[PBEsol] cubic ZrAuZn2 (Fm-3m), (110) surface, 9.0 Å film (remark: doubtful): density of states within about 0.2 eV of the Fermi level = 0.477 states/eV per atom
[PBEsol] La2PtPd (R-3m): density of states within about 0.2 eV of the Fermi level = 0.519 states/eV per atom, mean Fermi velocity = 5.107 10⁵ m/s, shear modulus (Hill average) = 24.60 GPa, Young's modulus (Hill average) = 66.57 GPa, elastic constant C11 = 107.4 GPa, elastic constant C12 = 54.63 GPa
[r2SCAN] tetragonal Zr2MoGe2 (P4/mbm): density of states within about 0.2 eV of the Fermi level = 0.307 states/eV per atom
[HSE06] cubic Nb (Fd-3m), (111) surface, 15.4 Å film (remark: doubtful): density of states within about 0.2 eV of the Fermi level = 0.613 states/eV per atom
[HISS] orthorhombic FeNi2 (Cmcm): density of states within about 0.2 eV of the Fermi level = 0.237 states/eV per atom, spin polarisation near the Fermi level = -22.69 %, largest spin moment on one atom = 3.472 μB
[HSE06] Pd7In, (100) film, about 8 Å thick, with Al for the outermost In: density of states within about 0.2 eV of the Fermi level = 0.718 states/eV per atom
[r2SCAN] monoclinic IrTe5 (C2/m), (010) surface, 6.1 Å film: density of states within about 0.2 eV of the Fermi level = 0.542 states/eV per atom
[PBEsol] tetragonal Ni7As2Te (I4/mmm), (100) surface, 3.8 Å film: density of states within about 0.2 eV of the Fermi level = 0.800 states/eV per atom
[r2SCAN] Ca2Ir2In, (100) film, about 10 Å thick (on the ordered crystal's own axes), with Ba for the outermost Ca: density of states within about 0.2 eV of the Fermi level = 0.508 states/eV per atom
[LDA] monoclinic Mn2TiS4 (C2/m), (010) surface, 8.2 Å film: density of states within about 0.2 eV of the Fermi level = 0.590 states/eV per atom, spin polarisation near the Fermi level = 0.68 %, largest spin moment on one atom = 3.619 μB
[HSE06] PdAuIn2 (Fm-3m), (110) surface, 9.4 Å film (remark: doubtful): density of states within about 0.2 eV of the Fermi level = 0.329 states/eV per atom
[PBEsol] Nb4W3Mo2 (P-3m1), (10-10) surface, 3.9 Å film: density of states within about 0.2 eV of the Fermi level = 1.085 states/eV per atom
[r²SCAN+D4] rhombohedral Ga2S2Te (R-3m), sheet, 1 layer: density of states within about 0.2 eV of the Fermi level = 0.217 states/eV per atom
[r2SCAN] tetragonal CaAg3In (I4mm), (100) surface, 4.1 Å film (remark: doubtful): density of states within about 0.2 eV of the Fermi level = 0.425 states/eV per atom
[optB88-vdW] NbO2 (P-1): density of states within about 0.2 eV of the Fermi level = 0.260 states/eV per atom
[HSE06] tetragonal PtPd3 (I4/mmm), (100) surface, 5.8 Å film: density of states within about 0.2 eV of the Fermi level = 0.937 states/eV per atom
[PBEsol] ZrMo2B4 (Immm), (010) surface, 8.2 Å film: density of states within about 0.2 eV of the Fermi level = 0.484 states/eV per atom
[PBEsol] orthorhombic FeCo5 (Cmmm), (010) surface, 21.0 Å film: density of states within about 0.2 eV of the Fermi level = 1.100 states/eV per atom, spin polarisation near the Fermi level = -65.98 %, largest spin moment on one atom = 2.605 μB
[HSE06] hexagonal Nb4GaC2P (P-6m2), (11-20) surface, 6.4 Å film: density of states within about 0.2 eV of the Fermi level = 0.454 states/eV per atom
[r²SCAN+rVV10] monoclinic TiNbCN (C2/m), (110) surface, 7.8 Å film: density of states within about 0.2 eV of the Fermi level = 0.370 states/eV per atom
[HSE06] orthorhombic HfGe (Cmcm), (110) surface, 10.4 Å film: density of states within about 0.2 eV of the Fermi level = 0.352 states/eV per atom
[HSE06] Ca3WN3 (P63/m), (0001) surface, 7.5 Å film: density of states within about 0.2 eV of the Fermi level = 0.216 states/eV per atom
[rMS-RPBEl] trigonal SrMgAu2Zn2 (P-3m1), (11-20) surface, 4.5 Å film: density of states within about 0.2 eV of the Fermi level = 0.516 states/eV per atom
[PBEsol] tetragonal MgZr2Pt (P4mm): density of states within about 0.2 eV of the Fermi level = 0.510 states/eV per atom, mean Fermi velocity = 4.875 10⁵ m/s, shear modulus (Hill average) = 48.40 GPa, Young's modulus (Hill average) = 124.8 GPa, elastic constant C11 = 165.0 GPa, elastic constant C12 = 79.64 GPa